First-principles data

1. bare, unpassivated (-111) surface of the monoclinic polymorph of HfO2, I atom (in I3Si; bonded to Si) of reacted SiI4 (split into I3Si (on Hf and O) and I (on Hf)), adsorption density 0.76 nm⁻²: PBEsol ΔSCF on r2SCAN+rVV10 geometries (remark: not checked against measurements; other products may be lower) I 3d5/2 core-electron binding energy shift (ΔCEBE) relative to I bound to Si in an isolated SiI4 molecule -0.60 eV
2. OH-terminated α-cristobalite SiO2(101) with 4.9 single Si-OH groups per nm², band of the N-N stretch of NH bonded to Hf and N (mixed with the symmetric N-C stretch of CH3 bonded to N; rock of CH3 bonded to N; one mode per cell) at the reacting site after the step O-HfCl3* + Me2NNH2 → O-HfCl2(NHNMe2)* + HCl (earlier: HfCl4 binds at O-H and loses Cl as HCl), lateral cell size 1.6 nm²: DFT-PBEsol (remark: not checked against measurements; the product may have lower forms; rough, from few k-points) total in-plane IR intensity per cell (both components added) 32 km/mol